Computed values

At the r2SCAN on r2SCAN+rVV10 geometries level, a surface Ir atom (bonded to 9 Ir, and to C of the adsorbate; 0.2 Å above the adsorbate-free surface's top heavy atom) beside intact adsorbed MgCp2 on bare Ir(111) (coverage 0.98 per nm²) (remark: partly dissociated, with a bond stretched by over 18%) shows a Bader charge of Ir (ground state) of 0.01 e and a Bader charge of Ir (with the core hole, counting its charge) of -0.14 e.